Simulation summary

When antiperovskite Mg3AsN (Pm-3m) is calculated with r2SCAN, the elastic shear modulus is 80 GPa and the Young's modulus E is 188 GPa.
We ran r2SCAN+rVV10 on Be1 Cu2 Ge1 S4 (#121) and found that its elastic shear modulus is 44 GPa and its Young's modulus E is 113 GPa.
When Ba1 O3 Re1 (#194) is calculated with r2SCAN, the elastic shear modulus is 75 GPa and the Young's modulus E is 194 GPa.
We ran r2SCAN on Al1 Co3 Nb20 Pt6 (#10) and found that its elastic shear modulus is 96 GPa and its Young's modulus E is 250 GPa.
We ran r2SCAN+rVV10 on Be15 Nb2 Pd2 (#166) and found that its elastic shear modulus is 117 GPa and its Young's modulus E is 281 GPa.
When C3 Ga1 V4 (#194) is calculated with r2SCAN, the elastic shear modulus is 174 GPa and the Young's modulus E is 420 GPa.
We ran r2SCAN+rVV10 on CsPt4Ge3 (P4/mmm) and found that its elastic shear modulus is 35 GPa and its Young's modulus E is 90 GPa.
When NaTi2TaN4 (P63/mmc) is calculated with r2SCAN, the elastic shear modulus is 129 GPa and the Young's modulus E is 319 GPa.
We ran r2SCAN+D4 on Al1 H3 Mo3 N8 O1 Si2 (#8) and found that its elastic shear modulus is 80 GPa and its Young's modulus E is 207 GPa.
We ran r2SCAN on NiPd3Ge3As (Pm) and found that its elastic shear modulus is 49 GPa and its Young's modulus E is 132 GPa.
When Fe12 O32 P7 V1 (#1) is calculated with r2SCAN+U, the elastic shear modulus is 41 GPa and the Young's modulus E is 108 GPa.
We ran r2SCAN+rVV10 on Al1 Bi1 Ca2 O6 (#14) and found that its elastic shear modulus is 89 GPa and its Young's modulus E is 225 GPa.
We ran LDA on Cu4 La1 P2 (#136) and found that its elastic shear modulus is 35 GPa and its Young's modulus E is 96 GPa.
When Co7 F16 Ge1 (#6) is calculated with r2SCAN+U, the elastic shear modulus is 23 GPa and the Young's modulus E is 62 GPa.
We ran r2SCAN+U on pyroxmangite (MnSiO3) (#2) and found that its elastic shear modulus is 47 GPa and its Young's modulus E is 122 GPa.
We ran r2SCAN on Hf2 N4 Sc1 Sr1 (#166) and found that its elastic shear modulus is 150 GPa and its Young's modulus E is 360 GPa.
We ran r2SCAN on Ca6 Pd2 Ru1 (#189) and found that its elastic shear modulus is 19 GPa and its Young's modulus E is 49 GPa.
We ran r2SCAN on Ir1 Ru1 Ti2 (#123) and found that its elastic shear modulus is 96 GPa and its Young's modulus E is 254 GPa.
We ran r2SCAN+rVV10 on O3 Ra1 Sn1 (#194) and found that its elastic shear modulus is 64 GPa and its Young's modulus E is 163 GPa.
We ran r2SCAN on C9 Gd1 Hf16 N36 V1 (#143) and found that its elastic shear modulus is 32 GPa and its Young's modulus E is 91 GPa.
When Cu4 Mg1 Y1 (#216) is calculated with r2SCAN, the elastic shear modulus is 50 GPa and the Young's modulus E is 128 GPa.
When Pt2 Sr5 Zn5 (#12) is calculated with r2SCAN, the elastic shear modulus is 17 GPa and the Young's modulus E is 44 GPa.
We ran r2SCAN on Dy3O4I (P4/mmm) and found that its elastic shear modulus is 28 GPa and its Young's modulus E is 74 GPa.
When Cu1 Pt2 Te2 (#166) is calculated with r2SCAN, the elastic shear modulus is 33 GPa and the Young's modulus E is 90 GPa.